Li2Ba3CuAs3 [P-6m2] | r2SCAN+rVV10 | volume: 26.0 Å³ per atom